First-principles data

amorphous oxide of In and Zn in the atomic ratio 1:3, Zn atom (bonded to 4 O; 3.19 Å from the defect) at interstitial H (charge -1; as H on metal; nearest metals In at 1.8 Å, Zn at 2.5 Å, Zn at 2.6 Å, Zn at 2.7 Å and Zn at 3.2 Å) by HSE06 on r2SCAN geometries (remark: such values missed their lab check; a learned potential made the glass; usually not the lowest form at this charge) -> ⁶⁷Zn C_Q -25.5 MHz